DFT results

DFT-LDA gives ordered GaP0.5Sb0.5 (R3m) a lattice constant a of 4.050 Å, a c of 19.93 Å, a crystallographic density Dx of 5.141 g cm⁻³, an average nearest-neighbour interatomic distance of 2.411 Å and a shortest nearest-neighbor distance of 2.331 Å.
MACE-MPA-0 (machine-learned potential) predicts that NbRuO4 (Cmmm) has a cell volume per atom of 11.7 Å³/atom.